DFT results

Task: estimate the r2SCAN+rVV10 result for hexagonal Mo₃Zr₃Ge₂Si (P6̄2m, #189) (lattice parameters set to Zr₃Ru₃Ge₂Si values).
Answer: computed energy gap 0.0 eV

Task: estimate the WC result for hexagonal Ga₃AuSc₃Ge₂ (P6̄2m, #189) (lattice parameters set to Sc₃NiGa₃Ge₂ values).
Answer: density of states N(E) averaged over approximately EF ± 0.2 eV 0.545 states/eV per atom